1. bare Mo(110), reaction AlEt3 → C6H14Al* + H* (by C-H scission; AlEt3 = triethylaluminium), 1.12 nm² cell, gas at 10 Pa: transition-state theory on optB88-vdW//r²SCAN+rVV10 (remark: r2SCAN+rVV10 missed its lab check on sticking probabilities; a lower path may exist; with estimated vibrations) base-10 logarithm of the per-site net rate in s⁻¹ at 150 °C, assuming no competing reactions 4.4, base-10 logarithm of the per-site net rate in s⁻¹ at 250 °C, assuming no competing reactions 4.3, base-10 logarithm of the per-site net rate in s⁻¹ at 350 °C, assuming no competing reactions 4.3, base-10 logarithm of the per-site net rate in s⁻¹ at 450 °C, assuming no competing reactions 4.3
2. a-SiO<sub>2</sub> with an OH site density of 4.1 sites/nm², reaction Si(OH)(OtBu)3 → C12H27O4Si* + H* (by O-H scission, opening one of the surface's Si-O bonds; Si(OH)(OtBu)3 = tris(tert-butoxy)(hydroxy)silane), 1.45 nm² surface unit cell, gas-phase pressure of 10 Pa: transition-state theory on optB88-vdW//r²SCAN+rVV10 (remark: r2SCAN+rVV10 missed its lab check on sticking probabilities; one patch of a glass that a learned potential made; the product can fall back, so it assumes a further step that takes 1 s; the slab has a lower form) base-10 logarithm of the per-site net rate in s⁻¹ at 150 °C, assuming no competing reactions -2.2, base-10 logarithm of the per-site net rate in s⁻¹ at 250 °C, assuming no competing reactions -1.2, base-10 logarithm of the per-site net rate in s⁻¹ at 350 °C, assuming no competing reactions -2.4, base-10 logarithm of the per-site net rate in s⁻¹ at 450 °C, assuming no competing reactions -4.3
3. a-HfO<sub>2</sub> with an OH site density of 6.7 sites/nm², reaction O-H* + Hf(MeCp)2Me(OMe) → O-Hf(MeCp)2Me* + MeOH (Hf(MeCp)2Me(OMe) = methoxo(methyl)bis(methylcyclopentadienyl)hafnium) at a full inhibitor layer of acetic acid (bound by AcOH + OH* → C2H3O2* + H2O; 6.7 per nm²), less one molecule per cell,, 1.19 nm² surface unit cell, gas-phase pressure of 10 Pa: transition-state theory on HSE06-D3(BJ)//r²SCAN+rVV10 (remark: not checked against measurements; a surface atom is drawn up, over an unknown barrier; an unconfirmed saddle; one patch of a glass that a learned potential made; other bonds change too; with estimated vibrations) base-10 logarithm of the per-site net rate in s⁻¹ at 150 °C, assuming no competing reactions -13.9, base-10 logarithm of the per-site net rate in s⁻¹ at 250 °C, assuming no competing reactions -12.0, base-10 logarithm of the per-site net rate in s⁻¹ at 350 °C, assuming no competing reactions -10.7
4. clean Cu(111), reaction MoO2Cl2 → MoO2Cl* + Cl* at a full inhibitor layer of butylphosphonic acid (bound by BuPO3H2 → PC4H10O3* + ½ H2; 5.4 per nm²), 1.48 nm² surface unit cell, gas-phase pressure of 10 Pa: transition-state theory on optB88-vdW//r²SCAN+rVV10 (remark: not checked against measurements; from a constrained structure, not a true saddle; includes a rearrangement of the surface; the inhibitors move aside, over an unknown barrier; the product can fall back, so it assumes a further step that takes 1 s; the top may be a constrained point on the way into the layer; with estimated vibrations) base-10 logarithm of the per-site net rate in s⁻¹ at 250 °C, assuming no competing reactions -21.2, base-10 logarithm of the per-site net rate in s⁻¹ at 400 °C, assuming no competing reactions -19.4, base-10 logarithm of the per-site net rate in s⁻¹ at 550 °C, assuming no competing reactions -18.1